First-principles data

With PBEsol (partly with r²SCAN force constants) + T-matrix and Boltzmann transport, we obtain for a germanium atom occupying a beryllium lattice site (GeBe) in alpha-BeO (net charge +2 per defect, number density 1 x 10^20/cm^3, scattering by free charge carriers excluded) (remark: the same calculation in r2SCAN missed its lab check on dopants that give free carriers; the defect's scattering is probably a little low) an avg. phonon-defect scattering rate (ΔIFC only, f = 3 THz) of 0.37 ns⁻¹, an avg. phonon-defect scattering rate (ΔIFC only, f = 4 THz) of 1.3 ns⁻¹, an avg. phonon-defect scattering rate (ΔIFC only, f = 6 THz) of 8.5 ns⁻¹, an avg. phonon-defect scattering rate (ΔIFC only, f = 8 THz) of 45 ns⁻¹, an avg. phonon-defect scattering rate (ΔIFC only, f = 12 THz) of 62 ns⁻¹ and an avg. phonon-defect scattering rate (ΔIFC only, f = 16 THz) of 120 ns⁻¹. Calculations on a titanium atom occupying an aluminum lattice site (TiAl) in w-AlN (net charge +1 per defect, number density 1 x 10^20/cm^3, scattering by free charge carriers excluded) with r²SCAN + T-matrix and Boltzmann transport (remark: this method missed its lab check on dopants that give free carriers; the defect's scattering is probably a little low) yield an avg. phonon-defect scattering rate (ΔIFC only, f = 2 THz) of 0.14 ns⁻¹, an avg. phonon-defect scattering rate (ΔIFC only, f = 3 THz) of 0.71 ns⁻¹, an avg. phonon-defect scattering rate (ΔIFC only, f = 4 THz) of 2.1 ns⁻¹, an avg. phonon-defect scattering rate (ΔIFC only, f = 6 THz) of 11 ns⁻¹, an avg. phonon-defect scattering rate (ΔIFC only, f = 8 THz) of 27 ns⁻¹ and an avg. phonon-defect scattering rate (ΔIFC only, f = 12 THz) of 18 ns⁻¹. Calculations on S on O's site in wurtzite ZnO (space group P63mc) (neutral, 1e20 defects/cm³) with PBEsol (partly with r²SCAN force constants) + T-matrix and Boltzmann transport (remark: the same calculation in r2SCAN missed its lab check) yield an avg. phonon-defect scattering rate (ΔIFC only, f = 1.5 THz) of 1.1 ns⁻¹, an avg. phonon-defect scattering rate (ΔIFC only, f = 2 THz) of 6.9 ns⁻¹, an avg. phonon-defect scattering rate (ΔIFC only, f = 3 THz) of 29 ns⁻¹ and an avg. phonon-defect scattering rate (ΔIFC only, f = 4 THz) of 24 ns⁻¹. With HSE06 (partly with r²SCAN force constants) + T-matrix and Boltzmann transport, we obtain for Nb on C's site in 3C-SiC (space group F-43m) (charge +3, Nb relaxed off the site, like an interstitial beside a vacancy, no free-carrier scattering, 1e20 defects/cm³) (remark: the same calculation in r2SCAN missed its lab check on dopants that give free carriers; the defect's scattering is probably a little low) an avg. phonon-defect scattering rate (ΔIFC only, f = 2 THz) of 0.53 ns⁻¹, an avg. phonon-defect scattering rate (ΔIFC only, f = 3 THz) of 3.3 ns⁻¹, an avg. phonon-defect scattering rate (ΔIFC only, f = 4 THz) of 15 ns⁻¹, an avg. phonon-defect scattering rate (ΔIFC only, f = 6 THz) of 290 ns⁻¹, an avg. phonon-defect scattering rate (ΔIFC only, f = 8 THz) of 220 ns⁻¹ and an avg. phonon-defect scattering rate (ΔIFC only, f = 12 THz) of 210 ns⁻¹. Calculations on an iron atom occupying an aluminum lattice site (FeAl) in α-Al2O3 (space group No. 167) (defect charge +2, spin moment 3 μB, concentration 1·10²⁰ cm⁻³, neglecting scattering by free electrons and holes) with PBEsol (partly with r²SCAN force constants) + T-matrix and Boltzmann transport (remark: the same calculation in r2SCAN missed its lab check on dopants that give free carriers; the defect's scattering is probably a little low; leaves out scattering by the defect's spin or reorientation) yield an avg. phonon-defect scattering rate (ΔIFC only, f = 2 THz) of 0.33 ns⁻¹, an avg. phonon-defect scattering rate (ΔIFC only, f = 3 THz) of 1.7 ns⁻¹, an avg. phonon-defect scattering rate (ΔIFC only, f = 4 THz) of 6.1 ns⁻¹, an avg. phonon-defect scattering rate (ΔIFC only, f = 6 THz) of 64 ns⁻¹, an avg. phonon-defect scattering rate (ΔIFC only, f = 8 THz) of 91 ns⁻¹ and an avg. phonon-defect scattering rate (ΔIFC only, f = 12 THz) of 130 ns⁻¹. With r²SCAN + T-matrix and Boltzmann transport, we obtain for B on Si's site in diamond cubic Si (space group Fd-3m) (charge -1, no free-carrier scattering, 1e20 defects/cm³) (remark: this method missed its lab check on dopants that give free carriers) an avg. phonon-defect scattering rate (ΔIFC only, f = 1 THz) of 0.0047 ns⁻¹, an avg. phonon-defect scattering rate (ΔIFC only, f = 1.5 THz) of 0.028 ns⁻¹, an avg. phonon-defect scattering rate (ΔIFC only, f = 2 THz) of 0.11 ns⁻¹, an avg. phonon-defect scattering rate (ΔIFC only, f = 3 THz) of 1.2 ns⁻¹, an avg. phonon-defect scattering rate (ΔIFC only, f = 4 THz) of 12 ns⁻¹ and an avg. phonon-defect scattering rate (ΔIFC only, f = 6 THz) of 40 ns⁻¹. Calculations on a lithium atom occupying a gallium lattice site (LiGa) in beta-Ga2O3 (space group No. 12) (tetrahedrally coordinated Ga site, charge state -2, free-carrier scattering neglected, defect concentration 1 × 10²⁰ cm⁻³) with r²SCAN + T-matrix and Boltzmann transport (remark: this method missed its lab check on dopants that give free carriers; the defect's scattering is probably a little low; the change in the bonds probably reaches beyond the atoms calculated) yield an avg. phonon-defect scattering rate (ΔIFC only, f = 1.5 THz) of 1.5 ns⁻¹, an avg. phonon-defect scattering rate (ΔIFC only, f = 2 THz) of 5.9 ns⁻¹, an avg. phonon-defect scattering rate (ΔIFC only, f = 3 THz) of 32 ns⁻¹, an avg. phonon-defect scattering rate (ΔIFC only, f = 4 THz) of 83 ns⁻¹ and an avg. phonon-defect scattering rate (ΔIFC only, f = 6 THz) of 92 ns⁻¹. With PBEsol (partly with r²SCAN force constants) + T-matrix and Boltzmann transport, we obtain for a substitutional yttrium dopant (YC) in diamond (C) (uncharged, spin moment 1 μB per defect, 1e20 defects per cm³) (remark: the same calculation in r2SCAN missed its lab check; leaves out scattering by the defect's spin or reorientation; from a small supercell, whose images affect the defect strongly; rough, as an atom is too loosely held to be harmonic; rough, as its distortion may be an artifact of one k-point) an avg. phonon-defect scattering rate (ΔIFC only, f = 4 THz) of 32 ns⁻¹, an avg. phonon-defect scattering rate (ΔIFC only, f = 6 THz) of 71 ns⁻¹, an avg. phonon-defect scattering rate (ΔIFC only, f = 8 THz) of 97 ns⁻¹, an avg. phonon-defect scattering rate (ΔIFC only, f = 12 THz) of 160 ns⁻¹, an avg. phonon-defect scattering rate (ΔIFC only, f = 16 THz) of 180 ns⁻¹ and an avg. phonon-defect scattering rate (ΔIFC only, f = 24 THz) of 140 ns⁻¹. With r²SCAN + T-matrix and Boltzmann transport, we obtain for a fluorine interstitial defect (F_i) in ZB GaAs (net charge -1 per defect, number density 1 x 10^20/cm^3, scattering by free charge carriers excluded) (remark: this method missed its lab check on dopants that give free carriers; the defect's scattering is probably a little low) an avg. phonon-defect scattering rate (ΔIFC only, f = 0.5 THz) of 0.064 ns⁻¹, an avg. phonon-defect scattering rate (ΔIFC only, f = 1 THz) of 34 ns⁻¹, an avg. phonon-defect scattering rate (ΔIFC only, f = 1.5 THz) of 15 ns⁻¹, an avg. phonon-defect scattering rate (ΔIFC only, f = 2 THz) of 39 ns⁻¹, an avg. phonon-defect scattering rate (ΔIFC only, f = 3 THz) of 37 ns⁻¹ and an avg. phonon-defect scattering rate (ΔIFC only, f = 4 THz) of 9.1 ns⁻¹. Calculations on a nickel interstitial defect (Ni_i) in BN (space group No. 216) (defect charge +2, spin moment 2 μB, concentration 1·10²⁰ cm⁻³, neglecting scattering by free electrons and holes) with r²SCAN + T-matrix and Boltzmann transport (remark: this method missed its lab check on dopants that give free carriers; the defect's scattering is probably a little low; leaves out scattering by the defect's spin or reorientation; rough, as a distortion around the defect is nearly unstable) yield an avg. phonon-defect scattering rate (ΔIFC only, f = 3 THz) of 1.9 ns⁻¹, an avg. phonon-defect scattering rate (ΔIFC only, f = 4 THz) of 7.1 ns⁻¹, an avg. phonon-defect scattering rate (ΔIFC only, f = 6 THz) of 57 ns⁻¹, an avg. phonon-defect scattering rate (ΔIFC only, f = 8 THz) of 270 ns⁻¹, an avg. phonon-defect scattering rate (ΔIFC only, f = 12 THz) of 240 ns⁻¹ and an avg. phonon-defect scattering rate (ΔIFC only, f = 16 THz) of 190 ns⁻¹. With r²SCAN + T-matrix and Boltzmann transport, we obtain for Pt on Mg's site in MgO (space group Fm-3m) (neutral, 2 unpaired electrons, 1e20 defects/cm³) (remark: this method missed its lab check; leaves out scattering by the defect's spin or reorientation) an avg. phonon-defect scattering rate (ΔIFC only, f = 2 THz) of 0.21 ns⁻¹, an avg. phonon-defect scattering rate (ΔIFC only, f = 3 THz) of 1.1 ns⁻¹, an avg. phonon-defect scattering rate (ΔIFC only, f = 4 THz) of 3.7 ns⁻¹, an avg. phonon-defect scattering rate (ΔIFC only, f = 6 THz) of 19 ns⁻¹, an avg. phonon-defect scattering rate (ΔIFC only, f = 8 THz) of 60 ns⁻¹ and an avg. phonon-defect scattering rate (ΔIFC only, f = 12 THz) of 130 ns⁻¹. Calculations on a germanium atom occupying a zinc lattice site (GeZn) in zinc indium gallium oxide (ZnInGaO4) (space group No. 160) (ordered host, 1×10²⁰ defects per cm³ in charge state +2, excluding free-carrier scattering) with HSE06 (partly with r²SCAN force constants) + T-matrix and Boltzmann transport (remark: the same calculation in r2SCAN missed its lab check on dopants that give free carriers; the defect's scattering is probably a little low; the real, disordered material conducts heat much less well) yield an avg. phonon-defect scattering rate (ΔIFC only, f = 0.5 THz) of 0.037 ns⁻¹, an avg. phonon-defect scattering rate (ΔIFC only, f = 1 THz) of 0.70 ns⁻¹, an avg. phonon-defect scattering rate (ΔIFC only, f = 1.5 THz) of 5.0 ns⁻¹, an avg. phonon-defect scattering rate (ΔIFC only, f = 2 THz) of 36 ns⁻¹, an avg. phonon-defect scattering rate (ΔIFC only, f = 3 THz) of 51 ns⁻¹ and an avg. phonon-defect scattering rate (ΔIFC only, f = 4 THz) of 63 ns⁻¹. Calculations on an antimony atom occupying a silicon lattice site (SbSi) in beta-Si3N4 (net charge +1 per defect, number density 1 x 10^20/cm^3, scattering by free charge carriers excluded) with HSE06 (partly with r²SCAN force constants) + T-matrix and Boltzmann transport (remark: the same calculation in r2SCAN missed its lab check on dopants that give free carriers; the defect's scattering is probably a little low; this method makes the pure crystal's conductivity far too high) yield an avg. phonon-defect scattering rate (ΔIFC only, f = 2 THz) of 0.24 ns⁻¹, an avg. phonon-defect scattering rate (ΔIFC only, f = 3 THz) of 3.6 ns⁻¹, an avg. phonon-defect scattering rate (ΔIFC only, f = 4 THz) of 5.5 ns⁻¹, an avg. phonon-defect scattering rate (ΔIFC only, f = 6 THz) of 40 ns⁻¹, an avg. phonon-defect scattering rate (ΔIFC only, f = 8 THz) of 93 ns⁻¹ and an avg. phonon-defect scattering rate (ΔIFC only, f = 12 THz) of 91 ns⁻¹. With HSE06 (partly with r²SCAN force constants) + T-matrix and Boltzmann transport, we obtain for Al on Ge's site in rutile GeO2 (space group P42/mnm) (charge -1, no free-carrier scattering, 1e20 defects/cm³) (remark: the same calculation in r2SCAN missed its lab check on dopants that give free carriers; the defect's scattering is probably a little low) an avg. phonon-defect scattering rate (ΔIFC only, f = 1.5 THz) of 0.030 ns⁻¹, an avg. phonon-defect scattering rate (ΔIFC only, f = 2 THz) of 0.089 ns⁻¹, an avg. phonon-defect scattering rate (ΔIFC only, f = 3 THz) of 0.56 ns⁻¹, an avg. phonon-defect scattering rate (ΔIFC only, f = 4 THz) of 2.8 ns⁻¹, an avg. phonon-defect scattering rate (ΔIFC only, f = 6 THz) of 15 ns⁻¹ and an avg. phonon-defect scattering rate (ΔIFC only, f = 8 THz) of 22 ns⁻¹. Calculations on a chromium atom occupying a boron lattice site (CrB) in zinc-blende BP (neutral defect with 3 unpaired electrons, concentration 1 × 10²⁰ cm⁻³) with PBEsol (partly with r²SCAN force constants) + T-matrix and Boltzmann transport (remark: the same calculation in r2SCAN missed its lab check; leaves out scattering by the defect's spin or reorientation; rough, as its electronic state depends on the k-points; sensitive to a small gap between the defect's levels) yield an avg. phonon-defect scattering rate (ΔIFC only, f = 1.5 THz) of 8.0 ns⁻¹, an avg. phonon-defect scattering rate (ΔIFC only, f = 2 THz) of 71 ns⁻¹, an avg. phonon-defect scattering rate (ΔIFC only, f = 3 THz) of 350 ns⁻¹, an avg. phonon-defect scattering rate (ΔIFC only, f = 4 THz) of 71 ns⁻¹, an avg. phonon-defect scattering rate (ΔIFC only, f = 6 THz) of 170 ns⁻¹ and an avg. phonon-defect scattering rate (ΔIFC only, f = 8 THz) of 150 ns⁻¹.